According to PET-OMAD-S (machine-learned potential), tetragonal BiSeO [I4/mmm] (remark: without LO-TO splitting) has an ω_max(Γ) of 381 cm-1.
According to r2SCAN+rVV10, SnTiO3 [P21/m] (remark: doubtful) has a conduction-band effective mass of 3.08 m_e.
At the DFT-LDA level, monoclinic MgZnCd2Te4 [Cm] (under biaxial strain of -1.5% in the (010) plane) shows a volume of 30 A^3/atom.
According to DFT (PBEsol), CaVZnF6 [P312] has an elastic modulus C44 of 38.34 GPa, a highest spin magnetic moment among all atomic sites of 2.356 μB, a Poisson's ratio (Voigt–Reuss–Hill average) of 0.352, a longitudinal sound velocity vl (polycrystalline) of 5.470 km s⁻¹, a polycrystalline shear wave velocity of 2.611 km s⁻¹ and a θD from the mean sound velocity of 370.6 K.
According to DFT (PBEsol), SrZnSb [P63/mmc] has a basal-plane ρλ of 14.95 10⁻¹⁶ Ω m², a ρ0λ along c of 35.84 10⁻¹⁶ Ω m², a Poisson's ratio (Voigt–Reuss–Hill average) of 0.240, a longitudinal sound velocity vl (polycrystalline) of 3.781 km s⁻¹, a polycrystalline shear wave velocity of 2.211 km s⁻¹ and a θD from the mean sound velocity of 244.3 K.
According to DFT (r2SCAN), orthorhombic SnPbSi2O8 [Cmmm] has a polycrystalline shear wave velocity of 4.131 km s⁻¹ and a θD from the mean sound velocity of 630.5 K.
At the HISS level, CoMo3 [Immm] (+1% uniaxial strain along [001], other dimensions held) shows an electronic DOS in a window of about ±0.2 eV centered on the Fermi energy of 0.481 states/eV per atom, an electron spin polarization in an energy window around EF of -0.04 % and a highest spin magnetic moment among all atomic sites of 2.099 μB.
According to hybrid DFT (HSE06), trigonal HfVPtS6 [P3m1] (remark: doubtful: it includes the strain energy of another functional's geometry) has an E_form of -1.0 eV atom⁻¹.
According to BEEF-vdW, cubic ZrRuNiIn [F-43m] has a volume of 17 A^3/atom.
At the DFT (PBEsol) level, rhombohedral InGa2AlP4 [R3m] (remark: doubtful) shows a relative permittivity εr (electronic contribution, averaged over directions) of 10.18 and a long-wavelength refractive index n∞ averaged over polarisation directions of 3.190.
According to DFT (PBEsol), monoclinic Fr3Cs2HBr4 [C2/m] (remark: doubtful) has a hole eff. mass (directional harmonic avg.) of 2.410 m_e.
At the PET-OMat-S (machine-learned potential) level, trigonal CdZn2Se3 [P3m1] (under an applied pressure of 1.5 GPa) (remark: without LO-TO splitting) shows an ω_max(Γ) of 224 cm-1.